Fe-doped polar orthorhombic Hf0.5Zr0.5O2 (Pca2₁) with Fe on 6.25% of cation sites and charge-compensating vacancies on 1.56% of O sites, at zero stress, one Hf15Zr15Fe2O63 SQS realization, spatially uniform switching, roles of polar and spacer layers exchanged / r2SCAN+rVV10 (remark: this method missed its lab check; another path to the same state is lower; real films switch at far lower fields) / E_c,int from the path's maximum slope, forward direction: 15.1 MV/cm / E_c,int from the path's maximum slope, backward direction: 13.2 MV/cm
3C-SiC (space group F-43m), Ni on Si's site, charge +2, no free-carrier scattering, 1e20 defects/cm³ / HSE06 (partly with r2SCAN force constants) + T-matrix and Boltzmann transport (remark: the same calculation in r2SCAN missed its lab check on dopants that give free carriers; the defect's scattering is probably a little low; from a small supercell, whose images affect the defect strongly) / average inverse relaxation time for phonon-defect scattering at 2 THz: 0.25 ns⁻¹ / average inverse relaxation time for phonon-defect scattering at 3 THz: 1.5 ns⁻¹ / average inverse relaxation time for phonon-defect scattering at 4 THz: 6.3 ns⁻¹ / average inverse relaxation time for phonon-defect scattering at 6 THz: 240 ns⁻¹ / average inverse relaxation time for phonon-defect scattering at 8 THz: 100 ns⁻¹ / average inverse relaxation time for phonon-defect scattering at 12 THz: 97 ns⁻¹
p(2×1)-O/Mo(110) (0.5 ML, threefold hollow), C atom (bonded to O and 2 C, and to Mo of the surface) of intact adsorbed hexafluoroacetylacetone (enol), at a coverage of 0.89/nm² / PBEsol ΔSCF on r2SCAN+rVV10 geometries (remark: its lab check passed, but had no case like this; at best metastable, as a reacted form is lower) / Fermi-referenced C 1s XPS binding energy calibrated to a single measured peak: 285.90 eV
saddle-point configuration for an inward H hop at the (Al,Ni)-terminated NiAl(110) surface, H coverage 1.4 × 10¹⁴ cm⁻², lowest-energy adsorption site ↔ lowest-energy subsurface site no deeper than 2.15 Å / rev-vdW-DF2 / H height above the topmost atoms of the clean surface: -1.27 angstrom / shortest H–Ni distance: 1.60 angstrom / shortest H–Al distance: 1.82 angstrom / q_Bader(H): -0.53 e